Calculated properties

gaseous SnClBr (name: bromochlorotin) was studied in ωB97X-D3(BJ), where its distance between the tin and chlorine atoms equals 2.350 Å, its distance between the tin and bromine atoms equals 2.489 Å and its ∠Br–Sn–Cl equals 98 °.